According to PBE, MnFe₆Co in #123 (under biaxial strain of -1.5% in the (001) plane, other dimensions fixed) has a net magnetization of 2.00 Bohr magnetons per atom.
At the BLYP level, VNb₂TaO₈ in #10 (+1% uniaxial strain parallel to [100]) (remark: doubtful) shows a net magnetization of 0.19 Bohr magnetons per atom.
According to PBEsol, an atomically thin sheet of VSe₂ has a net magnetization of 0.31 Bohr magnetons per atom.
At the r2SCAN level, MnMoB₂ in #119 (using the WMoB₂ cell parameters) shows a net magnetization of 0.60 Bohr magnetons per atom.
According to PBEsol, MnFePdNi5 in P4/mmm (-0.8% biaxial strain in the (100) plane) has a net magnetization of 1.22 Bohr magnetons per atom.
At the PBE level, Na₂V₃Cl₈ in #166 (remark: not the ground state) shows a net magnetization of 0.69 Bohr magnetons per atom.
According to PBE, MnFe2CoNi8 in P4/mmm has a net magnetization of 1.28 Bohr magnetons per atom.
According to WC, LaYTi2O6 in Pm has a net magnetization of 0.20 Bohr magnetons per atom.
At the revPBE level, HfCo₃P₂ in #191 shows a net magnetization of 0.17 Bohr magnetons per atom.
According to LDA, WNiAl₂ in #225 (using the NbNiAl₂ cell parameters) has a net magnetization of 0.00 Bohr magnetons per atom.
At the PBEsol level, WTaCo₆ in #187 shows a net magnetization of 0.00 Bohr magnetons per atom.
According to LDA+U, LiMnO2 in Pmmn has a net magnetization of 0.00 Bohr magnetons per atom.
According to r2SCAN, AuFeZr₂F₁₁ in #12 has a net magnetization of 0.27 Bohr magnetons per atom.
At the r2SCAN level, CrAu₄ in #87 (+1% uniaxial strain parallel to [100]) shows a net magnetization of 0.82 Bohr magnetons per atom.
At the PBE+U level, Li₄EuPt in #51 shows a net magnetization of 0.00 Bohr magnetons per atom.
According to r2SCAN, MnNi7O12 in Im-3 has a net magnetization of 0.55 Bohr magnetons per atom.